Q: What does DFT (PBEsol) give for rhombohedral ordered In$_{0.4}$Al$_{0.6}$As$_{0.6}$Sb$_{0.4}$ (R3m, no. 160)?
A: The V/N is 27.3 Å³ per atom.

Q: What does PET-OMat-S (machine-learned potential) give for monoclinic NiCu$_{3}$ (C2/m, no. 12)?
A: The V/N is 11.5 Å³ per atom.

Task: estimate the rev-vdW-DF2 result for tetragonal AuPdCuSn (I$\bar{4}$m2, no. 119) (remark: doubtful: it relaxed to a cell whose proportions differ from the given one's by over 8%).
Answer: E$_{form}$ -0.08 eV/atom

Task: estimate the DFT (PBEsol) result for trigonal V$_{2}$SiMoC$_{4}$ (P3m1, no. 156) (-0.5% biaxial strain in the (0001) plane).
Answer: V/N 11.3 Å³ per atom

Task: estimate the optPBE-vdW result for cubic ordered Sr$_{0.5}$Ca$_{0.5}$Cd (Fm$\bar{3}$m, no. 225).
Answer: softest optical mode frequency at q = 0 (negative if unstable) 62.28 cm-1

Q: What does DFT (PBEsol) give for Fe2Mn3Ni (C2/m) (on the lattice of Fe2Pd3Ni)?
A: The mean distance to the closest neighbouring atom is 2.572 Å and the Mn-site bond length averaged over the 12 nearest neighbours is 2.643 Å.

Q: What does PET-OMat-S (machine-learned potential) give for TiTa (Imma)?
A: The V/N is 17.7 Å³ per atom.

Task: estimate the hybrid DFT (HSE06) result for monoclinic HfSn$_{2}$PtS$_{8}$ (C2/m, no. 12).
Answer: calculated smallest direct gap 1.722 eV

Task: estimate the mBJ result for monoclinic SnSi$_{4}$Ge$_{2}$C (Cm, no. 8) (-1.5% biaxial strain in the (001) plane).
Answer: calculated band gap 0.00 eV

Q: What does PET-OMAD-S (machine-learned potential) give for V6C5 (C2/m) (on the lattice of Nb6C5)?
A: The softest optical mode frequency at q = 0 (negative if unstable) is 157.6 cm-1.

Q: What does PET-OMat-S (machine-learned potential) give for RbCsHgTe (F-43m)?
A: The softest optical mode frequency at q = 0 (negative if unstable) is 29.83 cm-1.

Q: What does hybrid DFT (HSE06) give for rhombohedral ordered In$_{0.5}$GaAl$_{0.5}$O$_{3}$ (R$\bar{3}$, no. 148) (+1.5% biaxial strain in the (0001) plane)?
A: The calculated smallest direct gap is 4.234 eV.